HSE06 gives Hg<sub>2</sub>Cd<sub>2</sub>S<sub>3</sub>Te (space group Pc) (remark: doubtful: it includes the strain energy of another functional's geometry) a mixing energy relative to Hg<sub>4</sub>S<sub>3</sub>Te and Cd<sub>4</sub>S<sub>3</sub>Te in the Pmn21 structure of 1.375 meV per atom.
r2SCAN predicts that K2TiF6 (space group Fm-3m) has a formation energy from the elements of -3.51 eV atom⁻¹.
HSE06 predicts that scheelite HfGeO<sub>4</sub> (biaxial ε<sub>∥</sub> = +1.2%, (001) plane) has a theoretical electronic band gap of 6.05 eV.
rVV10 gives ZrPt<sub>2</sub>S<sub>4</sub>Te<sub>2</sub> (space group P3m1) a frequency of the lowest Γ-point optical mode (negative values denote imaginary frequencies) of 24.78 cm^-1.